DFT results

At the PET-OMat-S (machine-learned potential) level, FeNi6 (C2/m) shows a ΔEf of -0.03 eV atom⁻¹.
According to SevenNet-0 (machine-learned potential), Mg4Sn2SiGeN8 (P1) has a ΔEf of -0.65 eV atom⁻¹.
At the DFT (LDA) level, Y3ScB8 (P6/mmm) (remark: doubtful: it includes the strain energy of another functional's geometry) shows a ΔEf of -0.67 eV atom⁻¹.
According to DFT-r2SCAN, W4As4I3Br (Pm) (remark: doubtful: it includes the strain energy of another functional's geometry) has a ΔEf of 0.14 eV atom⁻¹.
According to DFT-PBE, Cs6TeSF2 (Fm-3m) has a ΔEf of -1.62 eV atom⁻¹.
At the BLYP level, Pb2HfTiO6 (P4/mmm) (remark: doubtful: it includes the strain energy of another functional's geometry) shows a ΔEf of -2.54 eV atom⁻¹.
At the PET-OMat-S (machine-learned potential) level, NaAg3Sb4Se7S (R3m) shows a ΔEf of -0.28 eV atom⁻¹.
According to r2SCAN+rVV10, scandium(III) telluride (R-3m) (remark: doubtful: it includes the strain energy of another functional's geometry) has a ΔEf of -1.38 eV atom⁻¹.
According to PBE+D3(BJ), MoSSe (P-3m1) has a ΔEf of -0.83 eV atom⁻¹.
According to MACE-MPA-0 (machine-learned potential), a 2D form of CrPI (R3m) (1 layer) (remark: doubtful: it includes the strain energy of another functional's geometry) has a ΔEf of 0.04 eV atom⁻¹.
According to DFT-r2SCAN, PtPdSe3S (P21) (remark: doubtful: it includes the strain energy of another functional's geometry) has a ΔEf of -0.33 eV atom⁻¹.
At the PET-MAD-S 1.6 (machine-learned potential) level, Ga5AlP4As2 (P3m1) shows a ΔEf of -0.51 eV atom⁻¹.